PBEsol run on Nb [Im-3m], Pd on Nb's site next to a vacancy of Nb, in the lowest form on its migration path (remark: this method missed its lab check) finished: lowest principal value of the force dipole tensor (positive when it dilates the crystal) = -13.6 eV, second-largest principal component of the elastic dipole tensor (positive if the defect expands the lattice) = -13.6 eV, largest eigenvalue of the defect force-dipole tensor (positive when the defect expands the lattice) = -11.3 eV
DD-r²SCAN run on monoclinic ZrO2 [P2_1/c, No. 14], aluminum–tantalum defect pair (AlZr–TaZr), in its lowest form at each charge (remark: the supercell may bias an open shell's anisotropy; not checked against measurements) finished: minimum principal component of the elastic dipole tensor, charge state -1, Fermi level at the valence band maximum (positive for expansion) = -23.6 eV, intermediate principal component of the defect elastic dipole in charge state -1, Fermi energy at the valence-band maximum, positive for a defect that expands the host = -5.2 eV, maximum eigenvalue of the elastic dipole tensor P_ij for q = -1 and E_F = E_VBM (positive = expansive) = -3.7 eV